Simulation summary

Formula  Space group  Method  Formation enthalpy [eV per atom]  lab value
BaBiAs2  C2/m  r2SCANh  -0.72  -
lanthanum tungsten oxide La<sub>6</sub>WO<sub>12</sub>  R-3  GGA-PBEsol  -3.30  La6WO12 (phase not stated): formation enthalpy -6412 kJ/mol, or -3.4977 eV/atom
Al<sub>4</sub>GeSb<sub>2</sub>Se  I-42m  r2SCAN+rVV10  -0.30  -
cesium hafnium oxide Cs<sub>2</sub>HfO<sub>3</sub>  Cmcm  r2SCAN+rVV10  -2.77  -